First-principles data

a free-standing (101) film of 8 cation layers cut from polar orthorhombic (Pca21) HfO2 (polar axis c, with 1 × (Cl⁻ added on the positive face and H⁺ added on the negative face) per 36 Å² cell) was studied in r²SCAN+rVV10 (remark: not checked against measurements), where its effective coordination number in cation layer 7, counted from the positively polarized surface equals 6.5 and its effective coordination number in cation layer 8, counted from the positively polarized surface equals 5.1.
a vacuum-separated ZrO$_2$ (011) slab containing 8 cation planes and constructed from the non-centrosymmetric orthorhombic structure (space group Pca2_1) (polar axis along c, 1 NH$_3$ adsorbed on each surface per 38 Å² cell) was studied in r²SCAN+rVV10 (remark: not checked against measurements; it may have no barrier to the lower form; only metastable), where its effective coordination number in cation layer 7, counted from the positively polarized surface equals 6.3 and its effective coordination number in cation layer 8, counted from the positively polarized surface equals 5.8.
a free-standing (111) film of 8 cation layers cut from monoclinic (P21/c) Hf0.5Zr0.5O2 (Hf and Zr in alternate planes, with 4 H2O taken up on each face per 49 Å² cell) was studied in r²SCAN+rVV10 (remark: not checked against measurements; sensitive to the arrangement of H), where its effective coordination number CN_eff for cation plane 7, starting from the termination with the higher vacuum level equals 6.7 and its effective coordination number CN_eff for cation plane 8, starting from the termination with the higher vacuum level equals 6.7.